Relaxed structures from a DFT study of H2O2 adsorbed on Mo(110) precovered with 8.9 Cl per nm²

They can include metastable forms and reference structures, such as a clean host or a free molecule. Learned potentials proposed many of the starting structures, and made any amorphous part.

A slab (Cl10H2Mo64O2), relaxed in rev-vdW-DF2 with the first 32 atoms held:
78
Lattice="10.9074 0 0 -3.6358 10.2836 0 0 0 25" pbc="T T F"
Mo 0 0 6
Mo 2.727 0 6
Mo 5.454 0 6
Mo 8.181 0 6
Mo -0.909 2.571 6
Mo 1.818 2.571 6
Mo 4.545 2.571 6
Mo 7.272 2.571 6
Mo -1.818 5.142 6
Mo 0.909 5.142 6
Mo 3.636 5.142 6
Mo 6.363 5.142 6
Mo -2.727 7.713 6
Mo 0 7.713 6
Mo 2.727 7.713 6
Mo 5.454 7.713 6
Mo 0.909 1.285 8.226
Mo 3.636 1.285 8.226
Mo 6.363 1.285 8.226
Mo 9.089 1.285 8.226
Mo 0 3.856 8.226
Mo 2.727 3.856 8.226
Mo 5.454 3.856 8.226
Mo 8.181 3.856 8.226
Mo -0.909 6.427 8.226
Mo 1.818 6.427 8.226
Mo 4.545 6.427 8.226
Mo 7.272 6.427 8.226
Mo -1.818 8.998 8.226
Mo 0.909 8.998 8.226
Mo 3.636 8.998 8.226
Mo 6.363 8.998 8.226
Mo 8.165 0 10.429
Mo 10.895 0.009 10.442
Mo -0.913 2.586 10.429
Mo 1.817 2.572 10.438
Mo 3.623 5.151 10.395
Mo 0.017 7.701 10.417
Mo 5.452 7.714 10.438
Mo 2.728 0.01 10.489
Mo 5.455 0.006 10.477
Mo 4.564 2.546 10.502
Mo 7.286 2.561 10.519
Mo 6.392 5.132 10.502
Mo 9.084 5.139 10.478
Mo 0.922 5.165 10.469
Mo 2.71 7.692 10.469
Mo 8.172 7.708 10.489
Mo -0.03 3.805 12.5
Mo 3.673 9.045 12.501
Mo 3.612 1.304 12.62
Mo 9.086 1.288 12.632
Mo 2.766 3.891 12.645
Mo 5.406 3.891 12.551
Mo 4.525 6.379 12.648
Mo 7.247 6.444 12.62
Mo -1.763 8.96 12.563
Mo 0.871 1.236 12.654
Mo 1.821 6.425 12.662
Mo -0.905 6.475 12.675
Mo 0.866 8.978 12.675
Mo 6.393 9.047 12.651
Mo 6.408 1.26 12.872
Mo 8.219 3.822 12.872
Cl 2.294 2.313 14.533
Cl 5.857 7.349 14.531
Cl 7.889 0.091 14.601
Cl 4.727 0.306 14.6
Cl 9.814 2.821 14.602
Cl 3.129 5.5 14.605
Cl 8.559 5.724 14.597
Cl 0.56 7.316 14.619
Cl -2.884 9.747 14.613
Cl 6.437 3.161 14.658
H 9.501 1.307 16.755
H 0.937 0.814 16.909
O 10.002 0.73 17.367
O 0.373 1.441 17.408

A slab (Cl10H2Mo64O2), relaxed in rev-vdW-DF2 with the first 32 atoms held:
78
Lattice="10.9074 0 0 -3.6358 10.2836 0 0 0 25" pbc="T T F"
Mo 0 0 6
Mo 2.727 0 6
Mo 5.454 0 6
Mo 8.181 0 6
Mo -0.909 2.571 6
Mo 1.818 2.571 6
Mo 4.545 2.571 6
Mo 7.272 2.571 6
Mo -1.818 5.142 6
Mo 0.909 5.142 6
Mo 3.636 5.142 6
Mo 6.363 5.142 6
Mo -2.727 7.713 6
Mo 0 7.713 6
Mo 2.727 7.713 6
Mo 5.454 7.713 6
Mo 0.909 1.285 8.226
Mo 3.636 1.285 8.226
Mo 6.363 1.285 8.226
Mo 9.089 1.285 8.226
Mo 0 3.856 8.226
Mo 2.727 3.856 8.226
Mo 5.454 3.856 8.226
Mo 8.181 3.856 8.226
Mo -0.909 6.427 8.226
Mo 1.818 6.427 8.226
Mo 4.545 6.427 8.226
Mo 7.272 6.427 8.226
Mo -1.818 8.998 8.226
Mo 0.909 8.998 8.226
Mo 3.636 8.998 8.226
Mo 6.363 8.998 8.226
Mo 5.452 0.014 10.448
Mo 9.991 2.584 10.43
Mo 3.621 5.15 10.413
Mo 0.016 7.704 10.408
Mo 4.554 10.266 10.425
Mo 2.73 0.006 10.491
Mo 10.887 0.001 10.483
Mo 1.818 2.559 10.453
Mo 4.532 2.571 10.481
Mo 7.291 2.572 10.477
Mo -1.816 5.14 10.467
Mo 6.393 5.132 10.506
Mo 0.931 5.157 10.469
Mo 2.706 7.696 10.468
Mo 5.454 7.713 10.463
Mo 8.15 7.721 10.502
Mo -0.032 3.793 12.504
Mo 3.669 9.051 12.506
Mo 0.887 1.25 12.646
Mo 6.352 1.3 12.594
Mo 9.076 1.284 12.646
Mo 5.418 3.883 12.567
Mo 7.274 6.428 12.61
Mo -0.888 6.466 12.646
Mo -1.768 8.963 12.558
Mo 3.634 1.293 12.658
Mo 2.761 3.863 12.675
Mo 1.815 6.433 12.657
Mo 4.531 6.388 12.652
Mo 0.882 8.994 12.678
Mo 8.202 3.801 12.885
Mo 6.328 9.034 12.875
Cl 4.924 0.317 14.581
Cl 2.363 2.276 14.582
Cl 9.822 2.792 14.596
Cl 3.073 5.499 14.584
Cl 8.633 5.698 14.581
Cl 5.927 7.154 14.586
Cl 0.556 7.377 14.604
Cl -2.835 9.698 14.645
Cl 4.726 10.05 14.589
Cl 6.471 3.227 14.7
H 5.754 4.656 16.5
O 4.155 3.887 17.18
O 5.151 4.961 17.213
H 4.373 3.419 18.009

A slab (Cl10H2Mo64O2), relaxed in rev-vdW-DF2 with the first 32 atoms held:
78
Lattice="10.9074 0 0 -3.6358 10.2836 0 0 0 25" pbc="T T F"
Mo 0 0 6
Mo 2.727 0 6
Mo 5.454 0 6
Mo 8.181 0 6
Mo -0.909 2.571 6
Mo 1.818 2.571 6
Mo 4.545 2.571 6
Mo 7.272 2.571 6
Mo -1.818 5.142 6
Mo 0.909 5.142 6
Mo 3.636 5.142 6
Mo 6.363 5.142 6
Mo -2.727 7.713 6
Mo 0 7.713 6
Mo 2.727 7.713 6
Mo 5.454 7.713 6
Mo 0.909 1.285 8.226
Mo 3.636 1.285 8.226
Mo 6.363 1.285 8.226
Mo 9.089 1.285 8.226
Mo 0 3.856 8.226
Mo 2.727 3.856 8.226
Mo 5.454 3.856 8.226
Mo 8.181 3.856 8.226
Mo -0.909 6.427 8.226
Mo 1.818 6.427 8.226
Mo 4.545 6.427 8.226
Mo 7.272 6.427 8.226
Mo -1.818 8.998 8.226
Mo 0.909 8.998 8.226
Mo 3.636 8.998 8.226
Mo 6.363 8.998 8.226
Mo 8.165 -0.001 10.43
Mo 10.895 0.009 10.441
Mo -0.913 2.586 10.431
Mo 1.816 2.574 10.437
Mo 3.623 5.151 10.394
Mo 0.017 7.7 10.416
Mo 5.451 7.713 10.437
Mo 2.726 0.011 10.491
Mo 5.454 0.006 10.478
Mo 4.564 2.546 10.502
Mo 7.285 2.561 10.517
Mo 6.393 5.132 10.503
Mo 9.084 5.139 10.478
Mo 0.922 5.165 10.469
Mo 2.71 7.693 10.469
Mo 8.171 7.709 10.49
Mo -0.032 3.804 12.501
Mo 3.674 9.045 12.501
Mo 3.611 1.305 12.618
Mo 9.08 1.29 12.626
Mo 2.765 3.89 12.644
Mo 5.405 3.891 12.551
Mo 4.526 6.379 12.646
Mo 7.246 6.443 12.619
Mo -1.761 8.957 12.562
Mo 0.866 1.236 12.661
Mo 1.822 6.424 12.662
Mo -0.905 6.476 12.675
Mo 0.865 8.977 12.675
Mo 6.395 9.054 12.658
Mo 6.406 1.26 12.872
Mo 8.22 3.823 12.873
Cl 2.294 2.314 14.532
Cl 5.856 7.353 14.526
Cl 7.877 0.091 14.612
Cl 4.724 0.306 14.599
Cl 9.817 2.819 14.609
Cl 3.131 5.502 14.609
Cl 8.558 5.725 14.599
Cl 0.561 7.315 14.622
Cl -2.894 9.762 14.591
Cl 6.434 3.163 14.661
H 9.337 0.863 16.594
O 9.927 0.602 17.332
O 6.115 9.432 17.309
H 5.606 9.304 18.133

A slab (Cl10H2Mo64O2), relaxed in rev-vdW-DF2 with the first 32 atoms held:
78
Lattice="10.9074 0 0 -3.6358 10.2836 0 0 0 25" pbc="T T F"
Mo 0 0 6
Mo 2.727 0 6
Mo 5.454 0 6
Mo 8.181 0 6
Mo -0.909 2.571 6
Mo 1.818 2.571 6
Mo 4.545 2.571 6
Mo 7.272 2.571 6
Mo -1.818 5.142 6
Mo 0.909 5.142 6
Mo 3.636 5.142 6
Mo 6.363 5.142 6
Mo -2.727 7.713 6
Mo 0 7.713 6
Mo 2.727 7.713 6
Mo 5.454 7.713 6
Mo 0.909 1.285 8.226
Mo 3.636 1.285 8.226
Mo 6.363 1.285 8.226
Mo 9.089 1.285 8.226
Mo 0 3.856 8.226
Mo 2.727 3.856 8.226
Mo 5.454 3.856 8.226
Mo 8.181 3.856 8.226
Mo -0.909 6.427 8.226
Mo 1.818 6.427 8.226
Mo 4.545 6.427 8.226
Mo 7.272 6.427 8.226
Mo -1.818 8.998 8.226
Mo 0.909 8.998 8.226
Mo 3.636 8.998 8.226
Mo 6.363 8.998 8.226
Mo -0.892 2.575 10.424
Mo 7.283 2.561 10.45
Mo -1.817 5.141 10.437
Mo 3.62 5.153 10.415
Mo 0.013 7.704 10.4
Mo 1.819 10.281 10.437
Mo 4.549 10.268 10.428
Mo 2.707 0.025 10.504
Mo 10.892 0.012 10.517
Mo 1.818 2.565 10.478
Mo 4.544 2.561 10.49
Mo 6.373 5.145 10.491
Mo 0.927 5.164 10.466
Mo 2.713 7.689 10.466
Mo 5.459 7.715 10.479
Mo 8.15 7.723 10.503
Mo -0.042 3.812 12.497
Mo 3.659 9.052 12.5
Mo 3.66 1.265 12.622
Mo 9.099 1.287 12.629
Mo 5.4 3.896 12.565
Mo 7.295 6.414 12.623
Mo -0.896 6.468 12.645
Mo -1.772 8.966 12.551
Mo 0.877 8.971 12.645
Mo 6.395 1.327 12.656
Mo 8.154 3.81 12.663
Mo 2.768 3.877 12.67
Mo 1.815 6.428 12.659
Mo 4.537 6.381 12.673
Mo 0.858 1.307 12.872
Mo 6.327 9.038 12.872
Cl 8.673 5.52 14.546
Cl 4.954 0.255 14.568
Cl 2.534 2.267 14.595
Cl -0.625 2.496 14.595
Cl 6.528 3.093 14.608
Cl 3.075 5.53 14.623
Cl 5.972 7.146 14.588
Cl 0.501 7.346 14.602
Cl 4.728 10.07 14.572
Cl -2.803 9.696 14.66
O 3.221 8.084 16.57
H 2.293 9.731 16.797
H 2.649 7.38 16.937
O 2.842 9.213 17.423

A slab (Cl10H2Mo64O2), relaxed in rev-vdW-DF2 with the first 32 atoms held:
78
Lattice="10.9074 0 0 -3.6358 10.2836 0 0 0 25" pbc="T T F"
Mo 0 0 6
Mo 2.727 0 6
Mo 5.454 0 6
Mo 8.181 0 6
Mo -0.909 2.571 6
Mo 1.818 2.571 6
Mo 4.545 2.571 6
Mo 7.272 2.571 6
Mo -1.818 5.142 6
Mo 0.909 5.142 6
Mo 3.636 5.142 6
Mo 6.363 5.142 6
Mo -2.727 7.713 6
Mo 0 7.713 6
Mo 2.727 7.713 6
Mo 5.454 7.713 6
Mo 0.909 1.285 8.226
Mo 3.636 1.285 8.226
Mo 6.363 1.285 8.226
Mo 9.089 1.285 8.226
Mo 0 3.856 8.226
Mo 2.727 3.856 8.226
Mo 5.454 3.856 8.226
Mo 8.181 3.856 8.226
Mo -0.909 6.427 8.226
Mo 1.818 6.427 8.226
Mo 4.545 6.427 8.226
Mo 7.272 6.427 8.226
Mo -1.818 8.998 8.226
Mo 0.909 8.998 8.226
Mo 3.636 8.998 8.226
Mo 6.363 8.998 8.226
Mo 7.266 2.565 10.407
Mo 9.074 5.151 10.408
Mo 0.005 7.719 10.407
Mo 1.829 10.277 10.365
Mo 0.004 0.013 10.479
Mo 2.711 0.006 10.485
Mo -0.891 2.571 10.486
Mo 1.804 2.582 10.542
Mo 4.535 2.584 10.484
Mo 0.914 5.126 10.487
Mo 3.624 5.135 10.479
Mo 6.338 5.134 10.452
Mo -2.727 7.738 10.452
Mo 2.735 7.722 10.471
Mo 5.462 7.707 10.476
Mo 4.539 10.273 10.47
Mo 3.702 1.238 12.534
Mo 6.338 1.24 12.617
Mo 9.116 1.358 12.553
Mo 5.517 3.858 12.609
Mo 8.178 3.985 12.567
Mo -1.036 6.383 12.569
Mo 1.756 6.378 12.556
Mo -1.794 8.934 12.607
Mo 0.948 9.043 12.617
Mo 4.52 6.446 12.652
Mo 3.596 9.03 12.665
Mo 6.342 9.014 12.652
Mo 0.893 1.256 12.817
Mo 2.744 3.878 12.805
Mo 0.003 3.85 12.88
Mo 7.206 6.472 12.93
Cl -0.347 7.979 14.449
Cl 6.893 2.82 14.466
Cl -1.497 4.912 14.546
Cl 2.71 1.941 14.634
Cl 4.474 4.829 14.598
Cl 4.805 8.18 14.586
Cl -3.049 9.608 14.585
Cl 2.241 9.987 14.607
Cl -0.59 2.069 14.658
Cl 1.488 5.001 14.654
O 7.138 6.51 14.658
H 7.949 6.982 16.27
O -2.343 7.276 16.977
H 8.139 7.007 17.806
